With r²SCAN, we obtain for Ba3ScAlO6 [Cmmm] a formation energy of -3.23 eV atom⁻¹.